Simulation summary

rev-vdW-DF2//r²SCAN+rVV10 gives the reaction La(OH)* + 2 F* → La vacancy + LaF2(OH)(g) at a top La atom (originally bonded to 9 F) on LaF3(0001) (1.33 nm² cell) (remark: not checked against measurements) a desorption energy of the etching product of 5.42 eV.

r²SCAN+rVV10 predicts that (3-aminopropyl)triethoxysilane adsorbed on Si(100)-(2×1), with one OH and one H on each dimer, and every OH on the same side of the row (coverage 0.42 per nm², intact) has a shortest H···N hydrogen-bond distance (surface O-H donor) of 1.65 angstrom, a largest adsorption-induced change in Si-O bond length of -0.015 angstrom, a largest adsorption-induced change in C-O bond length of 0.014 angstrom and a largest C-C bond length change, adsorbed minus free molecule of 0.010 angstrom.

rev-vdW-DF2 gives Pd2B (palladium boride) in Pnnm (remark: not checked against measurements; counts from a falsely ferromagnetic state of an element) a ΔH_f(298 K), harmonic approximation of -0.269 eV/atom.

r2SCAN predicts that an O atom (bonded to 1 In and 2 Ga at 1.84 to 2.17 Å) in low-density amorphous InGaZnO4 (5.53 g/cm³) (defect-free, quenched sample 1) (remark: such values missed their lab check; a learned potential made the glass) has a C_Q (e²qQ/h) of ¹⁷O of 4.44 MHz and an EFG tensor asymmetry of 0.34.

ωB97M-V//ωB97X-D3(BJ) predicts that the gas-phase dissociative ionization e⁻ + Ta(SiMe3)Cl4 → TaCl4⁺ + SiMe3 + 2 e⁻ (remark: not checked against measurements) has an E_th (thermochemical, 0 K) of 9.35 eV.

PBEsol (partly with r²SCAN force constants) + T-matrix and Boltzmann transport predicts that C on P's site in zinc-blende AlP in F-43m (charge -1, no free-carrier scattering, 1e20 defects/cm³) (remark: the same calculation in r2SCAN missed its lab check on dopants that give free carriers; the defect's scattering is probably a little low) has a mode-averaged phonon-defect scattering rate at 1 THz with only the interatomic force constants (IFCs) perturbed of 0.027 ns⁻¹, a mode-averaged phonon-defect scattering rate at 1.5 THz with only the interatomic force constants (IFCs) perturbed of 0.19 ns⁻¹, a mode-averaged phonon-defect scattering rate at 2 THz with only the interatomic force constants (IFCs) perturbed of 0.90 ns⁻¹, a mode-averaged phonon-defect scattering rate at 3 THz with only the interatomic force constants (IFCs) perturbed of 11 ns⁻¹, a mode-averaged phonon-defect scattering rate at 4 THz with only the interatomic force constants (IFCs) perturbed of 57 ns⁻¹ and a mode-averaged phonon-defect scattering rate at 6 THz with only the interatomic force constants (IFCs) perturbed of 150 ns⁻¹.

PBEsol on r²SCAN geometries predicts that the CTB on (111) in boron nitride (BN) in F-43m (a rotation twin, with 10×10²⁰ free holes per cm³) (remark: not checked against measurements) has a fault energy per unit area of 76.0 mJ/m².

HSE06 (partly with r²SCAN force constants) + Boltzmann transport (3- and 4-phonon and isotope scattering) predicts that zinc oxide (ZnO) (300 K, relaxation-time approximation) has a 10% accumulation frequency of the lattice thermal conductivity of 0.82 THz, a 50% accumulation frequency of the lattice thermal conductivity of 2.2 THz and a 90% accumulation frequency of the lattice thermal conductivity of 4.8 THz.

r²SCAN on r²SCAN+rVV10 geometries predicts that a C atom (bonded to 3 H and C) of intact adsorbed BuSH on Si-terminated bare CoSi2(111) surface (outermost trilayer Si-Co-Si) (coverage 0.91 per nm²) has a Q_Bader of C (ground state) of 0.01 e.

optB88-vdW//rev-vdW-DF2 predicts that the reaction CCN* → CN* + C* on Ni/Si-terminated NiSi(111) (remark: not checked against measurements; the surface itself rearranges) has a reaction energy at infinite separation of the adsorbed species of 0.68 eV.

rev-vdW-DF2//r²SCAN+rVV10 predicts that the reaction O-H* + O-Mo(NtBu)2(NMe2)* → (O)2Mo(NtBu)2* + HNMe2 (later ligand exchange; following O-H* + Mo(NtBu)2(NMe2)2 → O-Mo(NtBu)2(NMe2)* + HNMe2; the grafted Mo is bonded to one O of the surface) on amorphous SiO2 with 4.1 OH per nm² (1.45 nm² cell) (remark: r2SCAN+rVV10 missed its lab check on barriers; may be largely strain; one patch of a glass that a learned potential made) has an activation energy of 0.53 eV, a reverse activation barrier measured from the adsorbed final state of 0.49 eV and an overall kinetic barrier for reaction and desorption (largest cumulative climb between any state and a later one) of 0.70 eV.

RPBE gives a 5-atom Au cluster on Cu(100) (lowest form found, unreacted with the surface) (remark: the same calculation in r2SCAN+rVV10 missed its lab check; a larger cell may hold a lower, longer shape) an energy released per atom when isolated adatoms aggregate into the cluster (positive if exothermic) of 0.05 eV, a binding energy of one atom to the rest of the adsorbed cluster, relative to an isolated adatom (positive if bound) of 0.10 eV, an energy per metal atom referenced to the bulk phase of the metal of -0.25 eV, a per-atom atomization energy of the supported cluster, to free atoms and the bare surface of 2.71 eV and a fragmentation energy into adsorbed clusters of 3 and 2 atoms of 0.00 eV.

HSE06 + transition-state theory with a kT/h prefactor gives the •C≡Si3 defect near the Al2O3/4H-SiC(0001) interface (1.0 Å into the 4H-SiC from interface 2, the C face, (000-1), of 4H-SiC against Al2O3, total charge 0, reaction: C-H → bare C + H in a nearby bond) (remark: one path at one site in one model; the atom ends bonded to another, not bare; the bonds that change differ from those named; the products have a lower arrangement; this method missed its lab check) a log10 of the reverse-reaction rate per second with zero-point vibrational energy correction, 125 °C of -3.4 and a log10 of the reverse-reaction rate per second with zero-point vibrational energy correction, 400 °C of 3.5.

ωB97M-V/SMD//B3LYP-D4 gives the second intermediate in the aqueous cleavage of the In-O bond of In(OH)2(H2O)-OSn(OH)3 (a cluster model of an oxide of In, Ga, Zn or Sn, such as IGZO or ITO) by oxalic acid (3 further explicit waters, etchant at 1 mol/L, a path on which the metal first binds the new group; at this point: with the bond whole and a new group other than water on the metal) an In(central)–O(leaving) Wiberg index of 0.34, a q_IAO(central In) of 1.58 e and an IAO partial charge of the leaving oxygen atom of -0.87 e.

HISS predicts that a Co(i) center in monoclinic hafnium oxide in P2_1/c (net spin 1 μB at charge -2 and 0 μB at charge -3) (remark: one charge is never the lowest (negative U); may be a broken-symmetry spin state; the host also self-traps holes; such values missed their lab check) has a 0 K emission peak width (FWHM) for capture of a VBM hole by the -3 charge state of 0.46 eV.

r2SCAN gives the H(i)–Ca(Zr) pair in baddeleyite (zirconia) (charge -1, C1 symmetry, local vibrational mode: the 2nd highest of 2, a bend or wag of H across its bond to O) a harmonic frequency shift on replacing the defect's hydrogen with deuterium of -337.7 cm⁻¹ and a harmonic isotopic frequency ratio ω_H/ω_D (D substituted for the H atom of the defect) of 1.387.